DFT results

Formula & Symmetry & System & Functional & Result \\
\hline
Y3Au7Ga4 & C2/m & one gold and one gallium atom with their lattice sites swapped, charge: 0 & r²SCAN & formation energy of a close antisite pair 0.08 eV \\
TaSn2 & Fddd & (010)-oriented surface, outermost layer half a plane of Ta2Sn2, subsurface Sn & r²SCAN & tensile surface stress τ averaged over in-plane directions 1.2 N/m \\
TaW & Cm & (001)-oriented surface, outermost layer Ta, subsurface Ta and W & r²SCAN & workfunction 3.81 eV \\
ordered In0.5Ga0.5N & Pmc2_1 & neutral vacancy on the indium sublattice (V_In), In-rich regime & r²SCAN & defect formation enthalpy ΔH_f 6.14 eV \\